H_i in a-Ga-Zn-O (Ga:Zn = 1:5) by DD-PBE0 (remark: a learned potential made the glass; not checked against measurements) → inter-sample SD of the (+1/-1) defect transition level from each charge state's minimum-energy site (non-hydride configurations excluded at q = -1) 0.14 eV
amorphous SiO2 on amorphous InGaZnO4 (model 2), Zn atom (bonded to 4 O at 1.86 to 2.21 Å; 2.7 Å from the defect's centre; 1.2 Å into the amorphous InGaZnO4 from the interface) at an O vacancy with added N (charge +5; 2.8 Å into the amorphous InGaZnO4 from the interface) in a stack by HSE06 (remark: one small model of the interface; includes a wider rearrangement of the stack; an unsure alignment; atoms move off their sites; the defect has rebonded away from its first site) → ground-state IAO charge of Zn 1.54 e
a single Co adatom on Mo(110) under 3% of biaxial compression by RPBE (remark: the same calculation in r2SCAN+rVV10 missed its lab check on metal adatoms; functionals disagree on its spin) → energy of adsorption from the free atom (negative for stable adsorption) -3.944 eV
the reaction Ir(chd)* + O* → Ir(cyclo[CH2CHCHCHCHCH])* + OH* on Ir(100), chd: 1,3-cyclohexadiene by RPBE//rev-vdW-DF2 (remark: this method puts whole depositions too far uphill) → ΔE_rxn (species adsorbed separately) -0.33 eV
Ru(0001) surface with a monolayer of hydrogen adsorbed at fcc hollow sites, C atom (in a molecule with no bond to the surface; bonded to 2 H, N and C; one of 2 alike) of intact adsorbed trimethyl(pyrrolidino)silane, coverage = 0.99/nm2 by r2SCAN on r2SCAN+rVV10 geometries → atoms-in-molecules (AIM) charge on C in the ground state 0.40 e
wurtzite AlN (space group P63mc, #186), Li-for-Al substitution paired with an O-for-N substitution (Li_{Al}–O_{N}), charge -1, atom: Al with 1 O at 1.85 Å and 3 N at 1.87 to 1.88 Å, 1.8 Å from the defect by r2SCAN ΔSCF (remark: such values missed their lab check, which had only other elements) → Al 2p core-level shift (CLS) referenced to the ideal bulk crystal 0.18 eV, initial-state contribution to the Al 2p core-level shift relative to the perfect crystal 0.08 eV, final-state term of the Al 2p CLS (referenced to the defect-free bulk) 0.10 eV
amorphous InGaZnO4 generated with a cooling rate of 3 K/ps, O atom (bonded to 3 In and 1 Ga; to 2 In and 1 Ga without the defect; 2.48 Å from the defect) at an O vacancy with one H 2.2 Å away (charge -1; as H on metal; the missing O was bonded to 2 Ga and 1 Zn; the metals nearest to the vacant site are Ga at 1.6 Å, Ga at 1.6 Å, Zn at 2.1 Å, Ga at 3.2 Å and Zn at 3.4 Å) by HSE06 on r2SCAN geometries (remark: such values missed their lab check; a learned potential made the glass; metals trap two of the electrons, and in HSE06 such forms are almost never as stable as charge +1) → C_Q(¹⁷O) 4.15 MHz
Al(N(CH3)2)3Cl adsorbed on Al-terminated Ni2Al3(10-11) by rev-vdW-DF2 → total net Bader charge summed over the adsorbate atoms -1.17 e, ΔWF on adsorption, 1.93 nm² per adsorbate -0.37 eV, highest harmonic vibrational frequency of the adsorbate 3040 cm^-1
V_O + N near the interface of m-HfO2(001) on amorphous SiO2, located in the monoclinic-phase HfO2, 2.5 Å off interface #1 by HSE06 (remark: one site in one model) → total spin magnetization in charge state 0 1 μB, d(N–Hf), shortest bond of the N atom, q = 0 2.107 Å, IAO charge of the N atom, charge state 0 -0.72 e, maximum Hirshfeld spin moment on a single atom (N), charge state 0 0.60 μB
atomic I adsorbed on Si-terminated MnP-type RhSi(011) (axes b < a < c) precovered with 4.4 CH2CHCH2 per nm², 1.58 nm² cell by rev-vdW-DF2 → smallest bond length between I of the adsorbate and Rh of the surface 2.69 Å
In-Ga-Zn oxide (amorphous, 2:3:1 metal atomic ratio), O atom (bonded to 1 In, 1 Ga and 2 Zn; 3.53 Å from the defect) at interstitial H (charge +1; as a hydroxyl; nearest metals Ga at 2.5 Å, In at 2.6 Å, Ga at 2.7 Å, In at 2.9 Å and Ga at 2.9 Å) by r²SCAN (remark: such values missed their lab check; a learned potential made the glass) → C_Q(¹⁷O) 2.12 MHz, asymmetry parameter η of the electric field gradient tensor 0.45
hydroxylated m-HfO2(-111) (2.3 terminal + 2.3 bridging OH nm⁻²) after 4.6 nm⁻² OH → F exchanges, one impact of a neutral 50 eV Ar atom, θ = 0°, impact point 0.1 Å from the uppermost Hf atom, impact parameter 1.88 Å to an F at +0.6 Å and 0.10 Å to an Hf at −0.4 Å relative to the top, Ts = 0 K, depth positive below the highest host atom, negative above by r2SCAN molecular dynamics (remark: the pseudopotentials make the closest collision's repulsion too high; one trajectory, not a mean) → slab KE at t = 0.8 fs 0.00 eV, slab KE at t = 5 fs 0.00 eV, slab KE at t = 9.2 fs 0.00 eV, slab KE at t = 13.4 fs 0.01 eV, slab KE at t = 17.7 fs 0.14 eV, slab KE at t = 22.7 fs 7.24 eV
amorphous phase of LaAlO3, reaction La-O + HCl → La-Cl + H-O of one molecule with one La-O bond, one scissile bond of 2.28 Å selected for a low-lying transition state, with 6 O around the target La and 3 La around the leaving O, whose other bonds are at 103° and 114° to it by rev-vdW-DF2 on r2SCAN+rVV10 geometries (remark: the same calculation in r2SCAN+rVV10 missed its lab check on reaction energies; a learned potential made the glass; other bonds change too; the search is unsure in glasses with a metal; the molecule falls apart with no barrier; the attacked bond doesn't fully break) → ΔE_rxn (vs. free molecule + empty glass, negative = favourable) -1.02 eV
sapphire (Al2O3), Ga-for-Al substitution paired with a Zr-for-Al substitution (Ga_{Al}–Zr_{Al}), charge 0, spin 1/2, about C1 symmetry, nucleus: Al with 6 O at 1.84 to 2.01 Å, 3.5 Å from the atom with the most spin by PBEsol on HSE06 geometries (remark: this charge is never the stable one; the isotropic part lacks core polarization) → isotropic hyperfine parameter a for ²⁷Al 27.1 MHz, ²⁷Al anisotropic hyperfine constant b (A∥ = a + 2b) 1.48 MHz
bare GaAs(110), C atom (bonded to 2 H, C and Al, and to Ga of the surface) of intact adsorbed AlEt3, coverage 0.74 per nm² by r2SCAN ΔSCF on r2SCAN+rVV10 geometries (remark: not checked against measurements; partly dissociated, with a bond stretched by over 18%) → XPS chemical shift of C 1s with respect to C bound to 2 H, C and Al in gaseous triethylaluminium -0.28 eV, initial-state contribution to the C 1s core-level shift relative to C bonded to 2 H, C and Al in gaseous AlEt3 1.91 eV, carbon 1s core-level shift, final-state component, relative to C bonded to 2 H, C and Al in gaseous triethylaluminum (TEAl) -2.19 eV
third transition state in the aqueous cleavage of the Si-O bond of Si(CH3)(OH)2-OSiH3 (a cluster model of a low-k organosilicate) by H2O2 (keeping its O-O bond), 3 further explicit waters, etchant at 1 mol/L, associative path; at this point: Si-O breaks by B3LYP-D4/C-PCM → d(Si–O) for the bond to the leaving group 2.334 Å, magnitude of the imaginary wavenumber 107 cm^-1
α-quartz SiO2(0001) surface with 9.7 geminal OH groups per nm², etch step (*O)SiF3 + HCl(g) + NH3(g) → *OH + NH3(g) + SiClF3(g) (HCl breaking the last Si-O back bond, with NH3 as the proton's relay; once the site has reacted with 1 HF), cell area 1.44 nm² by RPBE//r2SCAN+rVV10 (remark: r2SCAN+rVV10 missed its lab check on barriers; a barrierless path may exist; a higher saddle may lie on the way; the saddle covers only a later part of the step) → TS energy relative to isolated reactants 1.56 eV
hydroxylated hexagonal La2O3(0001), with 10.0 OH per nm², C atom (in C5H7O2; bonded to O and 2 C; one of 2 alike) of reacted acetylacetone (enol) (split into C5H7O2 (on La) and H (on O)), coverage 0.83 per nm² by r2SCAN on r2SCAN+rVV10 geometries (remark: one of several forms of this termination; the surface is metastable, as it has a lower form; other products may be lower; a little less sure, as it converged slowly) → QTAIM charge of C in the presence of the core hole, including the hole's charge -0.32 e, increase in the adsorbate's Bader electron population with the core hole (an overestimate of the charge transfer) 0.15
oxygen vacancy in amorphous In–Ga–Zn–O (In:Ga:Zn = 1:2:1), site-averaged value by HSE06 (relaxed in HSE06) (remark: a learned potential made the glass; not checked against measurements; the RPA puts such levels lower in energy) → (0/+2) defect level below the bottom of the conduction band 0.16 eV, E_CBM − ε(+2/0), with any energy-lowering hop made in each charge state -0.15 eV
wurtzite GaN (space group P63mc), Cd on Ga's site next to a vacancy of Ga, net spin 1 μB at charge +1 and 0 μB at charge 0 by r²SCAN (remark: the same atoms are lower as another defect; this method missed its lab check) → (0/+1) defect level above the top of the valence band 0.58 eV, donor ionization energy (0/+1) 1.78 eV
β-Si3N4(10-10) with a mixed termination of 4.5 NH2 nm⁻² and 4.5 NH nm⁻², etch step (*N)2SiF2 + HCl(g) → (*N)SiClF2 + *NH (HCl breaking the Si-N back bond; once the site has reacted with 1 HF), cell area 1.32 nm² by RPBE//r2SCAN+rVV10 (remark: not checked against measurements; a proton is already shared or passed in the adsorbed state) → energy change on adsorption of the intact reactant (negative if bound) -0.69 eV
Lu-substituted polar orthorhombic ZrO2 with Lu on 6.25% of cation sites and 1.56% of the O sites vacant to compensate it, biaxially strained (+2%) (001) film, single Zr30Lu2O63 SQS, coherent polarization reversal, O-crossing path through Pbcm (cation planes traversed) by r2SCAN+rVV10 → average anion displacement during polarization switching, measured against the cations 0.742 Å, path-averaged Z* per anion -2.07 e
TiO2 (space group I41/amd), anatase structure, in tension along [001], other stresses relaxed by r²SCAN → Ti-O bond length (most elongated bond of this type) under a tensile strain of 0% 1.986 Å, Ti-O bond length (most elongated bond of this type) under a tensile strain of 1% 1.994 Å, Ti-O bond length (most elongated bond of this type) under a tensile strain of 2.5% 2.007 Å, Ti-O bond length (most elongated bond of this type) under a tensile strain of 5% 2.031 Å, Ti-O bond length (most elongated bond of this type) under a tensile strain of 7.5% 2.056 Å, Ti-O bond length (most elongated bond of this type) under a tensile strain of 10% 2.084 Å
(111) face of platinum with one rhodium atom incorporated substitutionally in its first atomic layer by r2SCAN+rVV10 on rescaled rev-vdW-DF2 geometries (remark: the same calculation in rev-vdW-DF2 missed its lab check on pure metals) → energy to replace one platinum atom with rhodium using the elemental solids as reservoirs 0.36 eV, segregation energy ΔE_seg referenced to a like site 4.6 Å beneath the surface (negative values favour this site) 0.43 eV